## Zn3BeSe4 [P-43m]
r2SCAN+rVV10 results
static permittivity: 9

## KAgTe [P63/mmc, No. 194]
r2SCAN+rVV10 results
static permittivity: 10

## NaAgCdS2 [P3m1, No. 156]
r²SCAN results
static permittivity: 14